Computed values

Compound & System & Method & Remark & Result \\
\hline
bare W(110) surface & reaction [C5H14NSi]* + Al(iBu)3 → iBu* + [C5H14NSi]Al(iBu)2* (Al(iBu)3 = triisobutylaluminium) at a full inhibitor layer of (dimethylamino)trimethylsilane (bound by SiMe3(NMe2) → SiC5H14N* + ½ H2; 2.0 per nm²), A = 1.48 nm², P = 10 Pa & transition-state theory on rev-vdW-DF2//r²SCAN+rVV10 & not checked against measurements; with estimated vibrations & log10 of the rate constant from the adsorbed state in s⁻¹ at 250 °C -13.5 \\
bare Ru(0001) surface & reaction Ru(tmm)(CO)3 → C7H5O3Ru* + H* (by C-H scission; Ru(tmm)(CO)3 = tricarbonyl(trimethylenemethane)ruthenium) at a full inhibitor layer of imidazole (bound by imidazole → C3H3N2* + ½ H2; 4.4 per nm²), supercell area of 1.57 nm² & rev-vdW-DF2//r²SCAN+rVV10 & not checked against measurements; the inhibitors move aside, over an unknown barrier; the top may be a constrained point on the way into the layer & transition-state level, with the zero of energy at the separated reactants 0.67 eV; transition-state energy difference between the inhibited and uninhibited surfaces (inhibited − uninhibited, each at its best site) 3.71 eV \\